Computed values

## F20 Mg1 Mo3(0001) slab (space group No. 147)
HSE06, as a correction to r²SCAN+U+rVV10 results
ionisation energy by HSE06: 11.79 eV
electron affinity by HSE06 at the most stable face: 6.34 eV

## HgZn5O6 (space group P31m)
r²SCAN+rVV10 results
density: 6.91 g/cm³
energy above competing phases: 41 meV/atom
cohesive energy: 3.61 eV/atom

## Bi13 In13 Rh1 (space group No. 146)
r²SCAN+rVV10 results
density: 7.31 g/cm³
energy above competing phases: 100 meV/atom
cohesive energy: 2.70 eV/atom
states at Fermi level: 0.29 per eV per atom

## Hf1 N2 Sc1 (space group No. 166)
DFT (r2SCAN) results
shear modulus: 186 GPa
Young's modulus: 444 GPa

## Ca1 Na2 P4 Ru4 (space group No. 139)
DFT (r2SCAN) results
magnetic moment: 0.00 μB per atom

## Hf3 O6 Ti1(001) slab (space group No. 35)
DFT (r2SCAN) results
surface energy: 1.44 J/m²

## Be3 Hg1 I6 (space group No. 148)
r²SCAN+rVV10 results
theoretical band gap: 3.29 eV

## Ba2 Ca2 Cl4 F1 H7 Sr2 (space group No. 25)
hybrid DFT (HSE06) results
theoretical band gap with spin-orbit coupling: 3.48 eV

## ThCo (space group Cmcm), (010) surface, no spin
r²SCAN+rVV10 results
work function: 2.79 eV

## P2 S3 Sn1 Zn4 (space group No. 119), missing S atom
the study of a defect in DD-RSH-CAM (on r²SCAN's structures) results
defect's donor level by DD-RSH-CAM, below the conduction-band bottom: 1.13 eV
defect's deepest level by DD-RSH-CAM, from the nearer band edge: 1.13 eV

## La8 O24 Ru4 Sc1 Ti3 (space group No. 2)
DFT (r2SCAN) results
magnetic moment: 0.03 μB per atom

## Ga3 V1 (space group No. 139)
hybrid DFT (HSE06) results
theoretical band gap: 0.00 eV

## orthorhombic neodymium cobaltate(010) slab (space group No. 62), non-spin-polarized
DFT (r2SCAN) results
surface energy: 1.66 J/m²

## Ni6 Sn6 V5 (space group No. 8)
DFT (r2SCAN) results
volume: 17.2 Å³ per atom

## Ca1 N27 Nb6 Zr20 (space group No. 225)
DFT (r2SCAN) results
magnetic moment: 0.00 μB per atom

## Al1 Cu14 Sc1 (space group No. 38)
DFT (r2SCAN) results
shear modulus: 47 GPa
Young's modulus: 128 GPa